[r²SCAN] ordered Cd0.5Zn0.5Se0.5S0.5 in Pmm2, orthorhombic, ε_biax = -3% in the (001) plane, all other strains zero: energy relative to the unstrained cell = 19.03 meV/atom, mean in-plane stress, positive in tension = -4.540 GPa
[PBE+D3(BJ)] ordered MoS1.5Te0.5 in P3m1, trigonal, under biaxial strain of -4.5% in the (0001) plane: energy relative to the unstrained cell = 66.78 meV/atom, mean in-plane stress, positive in tension = -13.55 GPa
[PET-MAD-S 1.6 (machine-learned potential)] MgRh6P4 in P-6m2, +1% biaxial strain in the (0001) plane: energy relative to the unstrained cell = 2.235 meV/atom, mean in-plane stress, positive in tension = 2.547 GPa
[PET-OMat-S (machine-learned potential)] ordered Sn0.25Si0.75O2 in Cmmm, orthorhombic, -0.8% uniaxial deformation along [001]: energy relative to the unstrained cell = 0.857 meV/atom, uniaxial stress, positive in tension = -3.797 GPa
[PET-OMat-S (machine-learned potential)] ordered CdS0.2Te0.8 in R3m, rhombohedral, -0.8% uniaxial deformation along [11-20]: energy relative to the unstrained cell = 0.274 meV/atom, uniaxial stress, positive in tension = -0.314 GPa
[PET-OMat-S+D3(BJ) (machine-learned potential)] tetragonal perovskite lead titanium oxide, -0.75% uniaxial deformation along [110] (remark: doubtful: it relaxed to a cell whose proportions differ from the given one's by over 8%): energy relative to the unstrained cell = 0.439 meV/atom, uniaxial stress, positive in tension = -1.143 GPa
[SevenNet-0 (machine-learned potential)] TaVN2 in P-6, hexagonal, +0.75% uniaxial deformation along [1-100]: energy relative to the unstrained cell = 0.092 meV/atom, uniaxial stress, positive in tension = 0.444 GPa
[rev-vdW-DF2] ordered W0.25Mo0.75S2 in Pmm2, orthorhombic, under biaxial strain of -1% in the (010) plane: energy relative to the unstrained cell = 3.195 meV/atom, mean in-plane stress, positive in tension = -2.871 GPa
[GGA-PBEsol] Hf2Zr2Se4Te3S, sheet, -2% uniaxial strain along a shortest lattice vector: energy relative to the unstrained cell = 3.242 meV/atom, uniaxial stress, positive in tension = -1.270 N/m
[SCAN] MgZn3O4 in Pmm2, -0.75% biaxial strain in the (001) plane: energy relative to the unstrained cell = 0.418 meV/atom, mean in-plane stress, positive in tension = -0.631 GPa
[MACE-MPA-0 (machine-learned potential)] TaNi2 in I4/mmm, +1.5% biaxial strain in the (100) plane: energy relative to the unstrained cell = 4.563 meV/atom, mean in-plane stress, positive in tension = 3.560 GPa
[r²SCAN] Pb4C3Ge in P-4m2, tetragonal, under biaxial strain of -2% in the (001) plane (remark: doubtful): energy relative to the unstrained cell = 6.043 meV/atom
[r²SCAN+rVV10] Sc2Ge2Te5 in P-3m1, trigonal, under biaxial strain of +1% in the (11-20) plane: energy relative to the unstrained cell = 1.201 meV/atom, mean in-plane stress, positive in tension = 0.715 GPa
[EAM (force field)] TiAl2 in Cmmm, orthorhombic, under biaxial strain of -2.4% in the (001) plane: energy relative to the unstrained cell = 12.11 meV/atom, mean in-plane stress, positive in tension = -5.110 GPa
[rigid-ion Morse (force field)] ZnAl2O4 spinel in Fd-3m, -2.4% uniaxial strain along [001], other dimensions held: energy relative to the unstrained cell = 5.043 meV/atom, uniaxial stress, positive in tension = -7.307 GPa
[GGA-PBEsol] LaYAl2O6 in I-42m, tetragonal, -4.5% uniaxial deformation along [001]: energy relative to the unstrained cell = 22.73 meV/atom, uniaxial stress, positive in tension = -15.98 GPa
[MACE-MPA-0 (machine-learned potential)] KTlCr2F6 in Fm-3m, cubic, under biaxial strain of +1% in the (001) plane (remark: doubtful: this method may have relaxed the cell to another structure than the given one): energy relative to the unstrained cell = -20.63 meV/atom, mean in-plane stress, positive in tension = 1.103 GPa
[rigid-ion Morse (force field)] magnesium metasilicate in Cm, monoclinic, under biaxial strain of -0.75% in the (100) plane: energy relative to the unstrained cell = 0.623 meV/atom, mean in-plane stress, positive in tension = -1.321 GPa
[r²SCAN] TaMnCoAl in F-43m, cubic, +1.5% uniaxial deformation along [110] (remark: doubtful: it includes the strain energy of another functional's geometry): energy relative to the unstrained cell = 6.364 meV/atom
[PET-MAD-S 1.6 (machine-learned potential)] ordered W0.75Mo0.25Ge0.25Si1.75 in Cm, monoclinic, under biaxial strain of +2.4% in the (001) plane: energy relative to the unstrained cell = 21.07 meV/atom, mean in-plane stress, positive in tension = 10.02 GPa
[PET-OMat-S (machine-learned potential)] WMo2Pt6 in C2/m, monoclinic, -2.4% uniaxial deformation along [001]: energy relative to the unstrained cell = 11.58 meV/atom, uniaxial stress, positive in tension = -10.17 GPa
[GGA-PBE] Sc2InN3 in C2/m, monoclinic, under biaxial strain of +2.4% in the (001) plane: energy relative to the unstrained cell = 13.24 meV/atom, mean in-plane stress, positive in tension = 7.130 GPa
[Stillinger-Weber (force field)] ordered Hg0.5Zn0.5S in R3m, rhombohedral, ε_biax = +3% in the (0001) plane, all other strains zero: energy relative to the unstrained cell = 23.69 meV/atom, mean in-plane stress, positive in tension = 5.346 GPa
[PET-OMAD-S+D3(BJ) (machine-learned potential)] silicon dioxide in C2/c, monoclinic, -2.25% uniaxial deformation along [100]: energy relative to the unstrained cell = 1.581 meV/atom, uniaxial stress, positive in tension = -1.528 GPa